Computed values

| Compound | Space group | System | Functional | Magnetic moment [μB per atom] |
|---|---|---|---|---|
| BaRhTeO6 | P312, trigonal | (11-20) slab, 7.8-Å-thick slab | PBEsol | 0.11 |